First-principles data

hemusite (Cu6MoS8Sn), at 4 GPa by HSE06 hybrid DFT => lattice constant a 10.66 Å, density 4.672 g/cm³, mean distance to the nearest neighbour 2.268 Å, shortest distance from S to its first shell of neighbours 2.233 Å, longest distance from S to its first shell of neighbours 2.388 Å, change in volume -5.860 %; vs measured: Cu6MoS8Sn (hemusite) at ambient pressure: density 4.47 g/cm³
Co2Cu3Pt2 in I4mm by r2SCAN meta-GGA => lattice constant a 2.679 Å, lattice constant c 24.59 Å, density 13.14 g/cm³, mean distance to the nearest neighbour 2.558 Å